First-principles data

We ran r2SCAN+rVV10 on the reaction OH* + BuSH → SBu* + H2O (BuSH = butanethiol) on amorphous Ta2O5 with 4.7 OH per nm² (1.27 nm² cell) (remark: one patch of a glass that a learned potential made; the slab has a lower form) and found that its Bader charge of the reacting Ta atom at the transition state is 2.92 e, its Bader charge of the reacting O atom at the transition state is -1.22 e, its Bader charge of the reacting S atom at the transition state is -0.46 e and its Bader charge of the reacting H atom at the transition state is 0.44 e.